When Ba2SrLaS4 (space group P2/m, #10) is calculated with r2SCAN+rVV10, the resistivity–mean free path product along the worst axis is 37.5 ×10⁻¹⁶ Ω m². We ran DFT (r2SCAN) on La2IrGa (space group P21/m) and found that its resistivity–mean free path product along the worst axis is 23.7 ×10⁻¹⁶ Ω m². When MnIrPdAl (space group I-4m2) is calculated with DFT (r2SCAN), the resistivity–mean free path product along the worst axis is 38.2 ×10⁻¹⁶ Ω m². When Pd5Pt4In4 (space group I4/m, #87) is calculated with DFT (r2SCAN), the resistivity–mean free path product along the worst axis is 16.1 ×10⁻¹⁶ Ω m². We ran DFT (r2SCAN) on Co3Ni (space group Pmmn, #59) and found that its resistivity–mean free path product along the worst axis is 10.1 ×10⁻¹⁶ Ω m² and its degree of transport spin polarisation is 72 %. We ran r2SCAN+rVV10 on Sr2Pd3AuBi4 (space group P-4m2, #115) and found that its resistivity–mean free path product along the worst axis is 31.4 ×10⁻¹⁶ Ω m². When Cr6CN (space group P-1, #2) is calculated with DFT (r2SCAN), the resistivity–mean free path product along the worst axis is 154 ×10⁻¹⁶ Ω m². We ran DFT (r2SCAN) on Cs4Au7Sn2 (space group R-3m, #166) and found that its resistivity–mean free path product along the worst axis is 68.8 ×10⁻¹⁶ Ω m². We ran DFT (r2SCAN) on La2CoNi3Ge4 (space group P-4m2, #115) and found that its resistivity–mean free path product along the worst axis is 36.5 ×10⁻¹⁶ Ω m². We ran DFT (r2SCAN) on YAg5Al7 (space group Imm2, #44) and found that its resistivity–mean free path product along the worst axis is 24.2 ×10⁻¹⁶ Ω m². We ran DFT (r2SCAN) on La2ZnSn (space group P21/m) and found that its resistivity–mean free path product along the worst axis is 154 ×10⁻¹⁶ Ω m². When Fe8Al2Si (space group C2/m, #12) is calculated with DFT (r2SCAN), the resistivity–mean free path product along the worst axis is 12.7 ×10⁻¹⁶ Ω m² and the degree of transport spin polarisation is 75 %. We ran DFT (r2SCAN) on La3MgPt2AuIn2 (space group Amm2, #38) and found that its resistivity–mean free path product along the worst axis is 30.5 ×10⁻¹⁶ Ω m². When MgIn5Ga (space group P4/mmm) is calculated with DFT (r2SCAN), the resistivity–mean free path product along the worst axis is 10.2 ×10⁻¹⁶ Ω m². When Hf4TiZn (space group P4/mmm) is calculated with DFT (r2SCAN), the resistivity–mean free path product along the worst axis is 24.5 ×10⁻¹⁶ Ω m². We ran DFT (r2SCAN) on VIr (space group Cmcm, #63) and found that its resistivity–mean free path product along the worst axis is 71.4 ×10⁻¹⁶ Ω m².